Computed values

Calculations on F4NaV (P21/c) with r2SCAN+U yield a highest phonon frequency ω_max of 653 cm^-1, a highest LO phonon frequency at Γ of 653 cm^-1, a mean phonon frequency of 283 cm^-1, a Debye temperature from the first moment of the phonon density of states of 543 K, a largest gap in the vibrational density of states (VDOS) of 0 cm^-1 and a ZPE of 52.6 meV atom⁻¹.

Calculations on Ba2N3W (P-1) with DFT-r2SCAN yield a highest phonon frequency ω_max of 887 cm^-1, a highest LO phonon frequency at Γ of 882 cm^-1, a mean phonon frequency of 281 cm^-1, a Debye temperature from the first moment of the phonon density of states of 540 K, a largest gap in the vibrational density of states (VDOS) of 133 cm^-1 and a ZPE of 52.3 meV atom⁻¹.

Calculations on SmPS4 (I41/acd) with DFT-r2SCAN yield a highest phonon frequency ω_max of 596 cm^-1, a mean phonon frequency of 250 cm^-1, a Debye temperature from the first moment of the phonon density of states of 480 K, a largest gap in the vibrational density of states (VDOS) of 125 cm^-1, a ZPE of 46.6 meV atom⁻¹ and a specific heat at constant volume at 298 K of 0.415 kJ/(kg K).

Calculations on Al4CdSSb4 (R3m) with r2SCAN+rVV10 yield a highest phonon frequency ω_max of 456 cm^-1, a highest LO phonon frequency at Γ of 456 cm^-1, a mean phonon frequency of 195 cm^-1, a Debye temperature from the first moment of the phonon density of states of 375 K, a largest gap in the vibrational density of states (VDOS) of 64 cm^-1 and a ZPE of 36.3 meV atom⁻¹.